PBEsol run on Au₄Ag₅In (C2/m, monoclinic) finished: bulk elastic modulus = 134 GPa
PBEsol+DMFT run on LiZnSc₄Ni₂ (P4/mmm, tetragonal) finished: highest long-lived on-site d-electron moment in the paramagnetic (PM) phase = 0.065 μ_B, maximum short-time (τ = 0) d-shell moment = 1.026 μ_B, quasiparticle mass enhancement factor m*/mb = 1.066
r²SCAN run on FeGe₂ (I4/mcm, tetragonal), chromium incorporated on the germanium sublattice, 1 in every 16 substituted finished: DOS within ~0.4 eV of EF = 0.445 states/eV per atom, spin polarization near the Fermi level = -4.85 %, highest spin magnetic moment among all atomic sites = 3.250 μ_B
HSE06 run on BaPdP (P6̄m2, hexagonal), (112̄0) surface, thickness t = 4.2 Å (remark: doubtful) finished: DOS within ~0.2 eV of EF = 0.608 states/eV per atom